Simulation summary

r²SCAN gives CsRbPd₂O₄ (cesium rubidium palladium oxide) [Amm2, no. 38] a field gradient Vzz (Cs) of 5.49 ×10²¹ V/m², a field gradient's asymmetry (Cs) of 0.39, a quadrupole coupling size (Cs) of 0.455 MHz, a highest NQR line (Cs) of 0.096 MHz, a field gradient Vzz (Rb) of 2.68 ×10²¹ V/m² and a field gradient's asymmetry (Rb) of 0.59.
r2SCAN+U+rVV10 predicts that Cs₂LiMnBr₆ (cesium lithium manganese bromide) [P3̄m1, no. 164] has a field gradient Vzz (Cs) of 3.44 ×10²¹ V/m², a field gradient's asymmetry (Cs) of 0.00, a quadrupole coupling size (Cs) of 0.285 MHz, a highest NQR line (Cs) of 0.061 MHz, a field gradient Vzz (Li) of 0.03 ×10²¹ V/m² and a field gradient Vzz (Mn) of -0.11 ×10²¹ V/m².
r²SCAN gives Ti₂CoRh intermetallic [P4/mmm, no. 123] a field gradient Vzz (Ti) of -0.57 ×10²¹ V/m², a field gradient's asymmetry (Ti) of 0.00, a quadrupole coupling size (Ti) of 3.37 MHz, a highest NQR line (Ti) of 0.723 MHz, a field gradient Vzz (Co) of 1.58 ×10²¹ V/m² and a field gradient's asymmetry (Co) of 0.00.
r²SCAN gives CsZnP₃O₉ [R3, no. 146] a field gradient Vzz (Cs) of -16.2 ×10²¹ V/m², a field gradient's asymmetry (Cs) of 0.00, a quadrupole coupling size (Cs) of 1.34 MHz, a highest NQR line (Cs) of 0.287 MHz, a field gradient Vzz (Zn) of 1.25 ×10²¹ V/m² and a field gradient's asymmetry (Zn) of 0.00.
r2SCAN+rVV10 predicts that CeAgBr₆ (cerium silver bromide) [P1̄, no. 2] has a field gradient Vzz (Ag) of -3.59 ×10²¹ V/m² and a field gradient's asymmetry (Ag) of 0.86.
r²SCAN gives YIn(PO4)2 [I-4m2] a field gradient Vzz (Y) of -1.95 ×10²¹ V/m², a field gradient's asymmetry (Y) of 0.00, a field gradient Vzz (In) of -3.93 ×10²¹ V/m², a field gradient's asymmetry (In) of 0.00, a quadrupole coupling size (In) of 73.4 MHz and a highest NQR line (In) of 12.2 MHz.
r²SCAN gives Hf2MnSi2 [P4/mbm] a field gradient Vzz (Hf) of 6.46 ×10²¹ V/m², a field gradient's asymmetry (Hf) of 0.88, a quadrupole coupling size (Hf) of 526 MHz, a highest NQR line (Hf) of 103 MHz, a field gradient Vzz (Mn) of -0.64 ×10²¹ V/m² and a field gradient's asymmetry (Mn) of 0.00.
r²SCAN gives Ag₃Ga₃Sn intermetallic [P6₃/mmc, no. 194] a field gradient Vzz (Sn) of -3.70 ×10²¹ V/m² and a field gradient's asymmetry (Sn) of 0.00.
r²SCAN predicts that Pd6SiAs2 [P-62m] has a field gradient Vzz (Si) of -1.02 ×10²¹ V/m², a field gradient's asymmetry (Si) of 0.00, a field gradient Vzz (As) of 5.30 ×10²¹ V/m², a field gradient's asymmetry (As) of 0.00, a quadrupole coupling size (As) of 39.8 MHz and a highest NQR line (As) of 19.9 MHz.
r²SCAN predicts that Y₂ZrIn intermetallic [P4/mmm, no. 123] has a field gradient Vzz (In) of -5.09 ×10²¹ V/m², a field gradient's asymmetry (In) of 0.00, a quadrupole coupling size (In) of 95.0 MHz and a highest NQR line (In) of 15.8 MHz.
r²SCAN gives Ba₂Ag₂Zn intermetallic [C2/m, no. 12] a field gradient Vzz (Zn) of 4.92 ×10²¹ V/m², a field gradient's asymmetry (Zn) of 0.17, a quadrupole coupling size (Zn) of 14.5 MHz and a highest NQR line (Zn) of 4.33 MHz.
r²SCAN gives AgInGeS₄ [I4̄, no. 82] a field gradient Vzz (Ge) of -0.73 ×10²¹ V/m², a field gradient's asymmetry (Ge) of 0.00, a quadrupole coupling size (Ge) of 3.48 MHz, a highest NQR line (Ge) of 0.581 MHz, a field gradient Vzz (S) of 12.2 ×10²¹ V/m² and a field gradient's asymmetry (S) of 0.93.
r2SCAN+U predicts that ZnGaCrO₄ (zinc gallium chromium oxide) [Imma, no. 74] has a field gradient Vzz (Zn) of -0.31 ×10²¹ V/m², a field gradient's asymmetry (Zn) of 0.71, a quadrupole coupling size (Zn) of 0.924 MHz, a highest NQR line (Zn) of 0.256 MHz, a field gradient Vzz (Ga) of -1.86 ×10²¹ V/m² and a field gradient's asymmetry (Ga) of 0.16.
r²SCAN predicts that CuAg₃Au₂ intermetallic [P1̄, no. 2] has a field gradient Vzz (Cu) of -0.99 ×10²¹ V/m², a field gradient's asymmetry (Cu) of 0.25, a quadrupole coupling size (Cu) of 5.26 MHz and a highest NQR line (Cu) of 2.66 MHz.
r²SCAN gives MgIrSn intermetallic [P4/nmm, no. 129] a field gradient Vzz (Mg) of -0.51 ×10²¹ V/m², a field gradient's asymmetry (Mg) of 0.00, a quadrupole coupling size (Mg) of 2.47 MHz, a highest NQR line (Mg) of 0.742 MHz, a field gradient Vzz (Sn) of -11.2 ×10²¹ V/m² and a field gradient's asymmetry (Sn) of 0.00.
r2SCAN+U predicts that RbCoSbF6 [P3] has a field gradient Vzz (Rb) of -3.11 ×10²¹ V/m², a field gradient's asymmetry (Rb) of 0.00, a quadrupole coupling size (Rb) of 10.0 MHz, a highest NQR line (Rb) of 5.01 MHz, a field gradient Vzz (Co) of 9.18 ×10²¹ V/m² and a field gradient's asymmetry (Co) of 0.00.